1. tetragonal Ba$_2$Bi$_3$ (No. 127): r2SCAN+rVV10 density of states at the Fermi energy 0.59 per eV per atom
2. schreibersite (Fe$_3$P): r²SCAN density of states at the Fermi energy 0.49 per eV per atom
3. tetragonal Ca$_2$Zn$_3$Ga$_5$ (No. 115): r²SCAN density of states at the Fermi energy 0.30 per eV per atom
4. orthorhombic YCr$_6$Ge$_6$ (No. 38): r²SCAN density of states at the Fermi energy 0.32 per eV per atom
5. Y2ScZn3 (P-3m1): r²SCAN density of states at the Fermi energy 0.82 per eV per atom
6. Y3Ti2Al9 (Immm): r²SCAN density of states at the Fermi energy 0.36 per eV per atom
7. Sc4PS3 (Cmmm): r²SCAN density of states at the Fermi energy 0.45 per eV per atom
8. hexagonal BaPd$_3$Ga$_2$ (No. 191): r²SCAN density of states at the Fermi energy 0.22 per eV per atom